{"compound": "NbW3S8", "space_group": "Cm", "system": "-3% uniaxial strain along [010]", "method": "DFT-LDA", "electronic DOS in a window of about ±0.4 eV centered on the Fermi energy [states/eV per atom]": 0.324}
{"compound": "monoclinic ZrTi₅N₆", "space_group": "C2/m", "system": "(001) plane strained biaxially by +1%", "method": "r²SCAN", "electronic DOS in a window of about ±0.4 eV centered on the Fermi energy [states/eV per atom]": 0.421, "elastic strain energy [meV atom⁻¹]": 3.118, "avg. in-plane stress (+ = tension) [GPa]": 5.180}
{"compound": "monoclinic PdAuAg₆In₄", "space_group": "Cm", "method": "GGA-PBEsol", "electronic DOS in a window of about ±0.4 eV centered on the Fermi energy [states/eV per atom]": 0.303}
{"compound": "monoclinic Zn₂SeTe", "space_group": "P2/m", "system": "with the lattice vectors of Mn₂SeTe", "method": "revTPSS", "remark": "doubtful", "electronic DOS in a window of about ±0.4 eV centered on the Fermi energy [states/eV per atom]": 0.325}
{"compound": "Nb4AlC3", "space_group": "P63/mmc", "system": "-0.75% uniaxial strain along [1-100]", "method": "GGA-PBEsol", "electronic DOS in a window of about ±0.4 eV centered on the Fermi energy [states/eV per atom]": 0.287, "elastic strain energy [meV atom⁻¹]": 0.873, "applied uniaxial stress (σ > 0 for tension) [GPa]": -2.870}
{"compound": "orthorhombic ZnBi", "space_group": "Pbca", "system": "(001) plane strained biaxially by +4.5%", "method": "DFT-LDA", "electronic DOS in a window of about ±0.4 eV centered on the Fermi energy [states/eV per atom]": 0.166, "elastic strain energy [meV atom⁻¹]": 25.89, "avg. in-plane stress (+ = tension) [GPa]": 3.281}
{"compound": "orthorhombic Nb₂WMoS₈", "space_group": "Pmm2", "system": "(010) plane strained biaxially by -1%", "method": "r²SCAN", "electronic DOS in a window of about ±0.4 eV centered on the Fermi energy [states/eV per atom]": 0.406}
{"compound": "orthorhombic TiV₂NbO₈", "space_group": "Cmmm", "system": "(100) plane strained biaxially by +2.4%", "method": "r2SCAN+D3(BJ)", "electronic DOS in a window of about ±0.4 eV centered on the Fermi energy [states/eV per atom]": 0.329, "electron spin polarization in an energy window around E_F [%]": 99.76, "maximum atom-resolved spin moment [μB]": 1.174}
{"compound": "trigonal W₂MoReS₈", "space_group": "P3m1", "system": "(0001) plane strained biaxially by -2.4%", "method": "DFT-LDA", "electronic DOS in a window of about ±0.4 eV centered on the Fermi energy [states/eV per atom]": 0.207}
{"compound": "monoclinic InGaTeSe", "space_group": "P2/m", "system": "at a pressure of 1 GPa", "method": "WC", "electronic DOS in a window of about ±0.4 eV centered on the Fermi energy [states/eV per atom]": 0.375}
{"compound": "cubic dititanium carbide", "system": "(001) plane strained biaxially by -1.5%", "method": "r²SCAN", "electronic DOS in a window of about ±0.4 eV centered on the Fermi energy [states/eV per atom]": 0.510, "elastic strain energy [meV atom⁻¹]": 3.571, "avg. in-plane stress (+ = tension) [GPa]": -2.779}
{"compound": "tetragonal CaCdSn₆S₈", "space_group": "P4̄2m", "system": "with the lattice vectors of CaCdZn₆S₈", "method": "rSCAN", "electronic DOS in a window of about ±0.4 eV centered on the Fermi energy [states/eV per atom]": 0.437}
{"compound": "GaVC2", "space_group": "P3m1", "system": "+1% biaxial strain in the (0001) plane", "method": "r²SCAN", "remark": "doubtful: the average over energy may be far from the value at the Fermi level itself, and can even change the other way", "electronic DOS in a window of about ±0.4 eV centered on the Fermi energy [states/eV per atom]": 0.319}
{"compound": "orthorhombic Ni₂GeSi", "space_group": "Pmm2", "system": "uniaxial strain ε = -1.5% along [100]", "method": "GGA-PBEsol", "electronic DOS in a window of about ±0.4 eV centered on the Fermi energy [states/eV per atom]": 0.288, "elastic strain energy [meV atom⁻¹]": 0.600, "applied uniaxial stress (σ > 0 for tension) [GPa]": -1.365}
{"compound": "tetragonal MnFe₆Co", "space_group": "P4/mmm", "system": "P4/mmm configuration, 100% heteroatomic pairs", "method": "r2SCAN+rVV10", "electronic DOS in a window of about ±0.4 eV centered on the Fermi energy [states/eV per atom]": 0.664, "electron spin polarization in an energy window around E_F [%]": -51.01, "maximum atom-resolved spin moment [μB]": 3.364}
{"compound": "trigonal TiPtSe₂Te₂", "space_group": "P3m1", "method": "PBE+D3(BJ)", "remark": "doubtful: the average over energy may be far from the value at the Fermi level itself, and can even change the other way", "electronic DOS in a window of about ±0.4 eV centered on the Fermi energy [states/eV per atom]": 0.411}
{"compound": "hexagonal Hf₄GaN₃", "space_group": "P6₃/mmc", "method": "LAK", "electronic DOS in a window of about ±0.4 eV centered on the Fermi energy [states/eV per atom]": 0.210}
{"compound": "trigonal TiMo₃Se₃Te₅", "space_group": "P3m1", "system": "(0001) plane strained biaxially by +3%", "method": "SCAN", "electronic DOS in a window of about ±0.4 eV centered on the Fermi energy [states/eV per atom]": 0.240}
{"compound": "ZrNb5CN5", "space_group": "P3m1", "system": "+2% uniaxial strain along [11-20]", "method": "r²SCAN", "electronic DOS in a window of about ±0.4 eV centered on the Fermi energy [states/eV per atom]": 0.264, "elastic strain energy [meV atom⁻¹]": 5.821, "applied uniaxial stress (σ > 0 for tension) [GPa]": 9.050}
{"compound": "orthorhombic TiMoS₅", "space_group": "Pmn2₁", "method": "RPBE", "remark": "doubtful: the cell's symmetry or starting geometry may have kept it from a lower structure", "electronic DOS in a window of about ±0.4 eV centered on the Fermi energy [states/eV per atom]": 0.452}
{"compound": "trigonal Re₄S₅Se₃", "space_group": "P3m1", "method": "DFT-LDA", "electronic DOS in a window of about ±0.4 eV centered on the Fermi energy [states/eV per atom]": 0.730}
{"compound": "orthorhombic Sc₂Pt₃Si₂", "space_group": "Pbam", "method": "r²SCAN", "electronic DOS in a window of about ±0.4 eV centered on the Fermi energy [states/eV per atom]": 0.208}
{"compound": "YAlB2N4", "space_group": "P3m1", "method": "DFT-LDA", "electronic DOS in a window of about ±0.4 eV centered on the Fermi energy [states/eV per atom]": 0.327}
{"compound": "monoclinic Zr₄S₅Se₃", "space_group": "Pm", "method": "DFT-LDA", "electronic DOS in a window of about ±0.4 eV centered on the Fermi energy [states/eV per atom]": 0.255}
{"compound": "trigonal TaW₂MoS₈", "space_group": "P3m1", "method": "GFN1-xTB (tight binding)", "remark": "doubtful: it relaxed to a cell whose proportions differ from the given one's by over 8%", "electronic DOS in a window of about ±0.4 eV centered on the Fermi energy [states/eV per atom]": 0.243, "Voigt–Reuss–Hill shear modulus [GPa]": 27.15, "modulus of elasticity (Hill average) [GPa]": 70.72, "C11 [GPa]": 176.4, "C12 [GPa]": 42.85, "C13 [GPa]": 13.35}
{"compound": "monoclinic FeZn₁₃", "space_group": "C2/m", "system": "(001) plane strained biaxially by +1%", "method": "r²SCAN", "electronic DOS in a window of about ±0.4 eV centered on the Fermi energy [states/eV per atom]": 0.283}
{"compound": "monoclinic HfZr₅N₆", "space_group": "C2/m", "method": "GGA-PBEsol", "electronic DOS in a window of about ±0.4 eV centered on the Fermi energy [states/eV per atom]": 0.303}
{"compound": "monoclinic Hf₂Ta₃WC₆", "space_group": "Cm", "method": "r²SCAN", "electronic DOS in a window of about ±0.4 eV centered on the Fermi energy [states/eV per atom]": 0.299}
{"compound": "trigonal NbW₃S₇Se", "space_group": "P3m1", "system": "uniaxial strain ∥ [112̄0]: +1.6%, transverse dimensions constant", "method": "GFN1-xTB (tight binding)", "electronic DOS in a window of about ±0.4 eV centered on the Fermi energy [states/eV per atom]": 0.251, "elastic strain energy [meV atom⁻¹]": 2.429, "applied uniaxial stress (σ > 0 for tension) [GPa]": 2.681}
{"compound": "orthorhombic Se (selenium)", "space_group": "Pmma", "method": "GGA-PBEsol", "electronic DOS in a window of about ±0.4 eV centered on the Fermi energy [states/eV per atom]": 0.491}
{"compound": "NbWMo2S8", "space_group": "Pmm2", "system": "-1% biaxial strain in the (010) plane", "method": "PBE+D3(BJ)", "electronic DOS in a window of about ±0.4 eV centered on the Fermi energy [states/eV per atom]": 0.232, "elastic strain energy [meV atom⁻¹]": 3.004, "avg. in-plane stress (+ = tension) [GPa]": -2.764}
{"compound": "orthorhombic V₂WMoS₈", "space_group": "Pmm2", "system": "(010) plane strained biaxially by -1.5%", "method": "PBE+D3(BJ)", "remark": "doubtful", "electronic DOS in a window of about ±0.4 eV centered on the Fermi energy [states/eV per atom]": 0.459}